Computed values

With RPBE on rescaled r2SCAN geometries, we obtain for a suspended (100)-oriented film, 0.98 nm in thickness, of AlPt in P2_13 (8 atomic layers thick, both Al/Pt surface layers 0.92 Å above the subsurface Al/Pt layer as cut) (remark: not checked against measurements) an excess energy over the bulk crystal (0 K) of 0.235 eV/atom and an excess energy per nominal surface area (0 K) of 1.23 J/m².
With ωB97M-V//ωB97X-D3(BJ), we obtain for the reaction SiClI2(g) → SiI2(g) + Cl(g) (remark: not checked against measurements) a bond dissociation energy at 0 K of 2.87 eV.
With r2SCAN+rVV10, we obtain for polar orthorhombic (Pca21) HfO2 with Mg on 3.12% of the cation sites and compensating vacancies on 1.56% of the O sites (in-plane cell vectors of the polar phase's (001) plane scaled by +1% biaxial strain, own orientation of lowest energy, one special quasi-random Hf31MgO63 cell) a volume per cation site of 33.36 Å³ and a mean in-plane stress (positive if tensile) of 2.4 GPa.
Calculations on the reaction H2* + Br* → HBr* + H* on Mo/N-terminated β-Mo2N(001) with optB88-vdW//rev-vdW-DF2 (remark: not checked against measurements) yield a reaction energy (each species adsorbed separately) of 1.90 eV.